First-principles data

[PBEsol] tetragonal BaCuHfO4 (I4mm), external pressure of 8 GPa: V/N = 12.5 Å³/atom
[rev-vdW-DF2] trigonal Ge2InTe5Y (P3m1), -1% biaxial strain parallel to (0001): out-of-plane strain normal to (0001) = 0.810 %
[LDA] orthorhombic AlCuSn (Fmmm): V/N = 17.0 Å³/atom
[r2SCAN] orthorhombic HfO8Ti2W (Cmmm), uniaxially strained by -1% along [100]: magnetic moment per atom = 0.17 Bohr magnetons per atom
[HSE06] cubic strontium zirconium trioxide (SrZrO3) (Pm-3m), external pressure of 20 GPa: computed smallest valence-to-conduction band gap at the same k-point = 5.321 eV
[PBE] orthorhombic GeSi3Sn2 (Imm2): computed electronic band gap = 0.17 eV
[r2SCAN] C15 LaNi2 (Fd-3m): frequency of the lowest Γ-point optical mode (negative values denote imaginary frequencies) = 99.50 cm-1
[PBEsol] InGaS2, sheet: average in-plane Young's modulus Y_2D = 67.34 N/m
[GW (G0W0 from PBE)] InAlPAs (Pmm2), +2.4% biaxial strain in the (001) plane, other dimensions held: computed electronic band gap = 1.18 eV
[PBE] tetragonal CaO2SSn (P4/mmm), in the CaTiO2S lattice: nearest-neighbor distance averaged over all atoms = 2.213 angstrom, average distance from the Sn site to its 4 nearest neighbors = 1.945 angstrom
[MS2] wurtzite copper monoiodide (P63mc), uniaxially strained by +1% along [0001]: E(ε) − E(0) = 0.539 meV per atom, uniaxial normal stress (compression negative) = 0.655 GPa
[PBE] rhombohedral ordered MnS0.8Se0.2 (R3m): V/N = 23.5 Å³/atom